{"compound": "MoCl5 adsorbate on the clean (100) surface of copper", "system": "coverage 0.99 per nm², intact", "method": "r²SCAN+rVV10", "shortest bond from adsorbate Mo to surface Cu [Å]": 2.74, "shortest bond from adsorbate Cl to surface Cu [Å]": 2.28, "largest change in Mo-Cl bond length on adsorption [Å]": 0.301}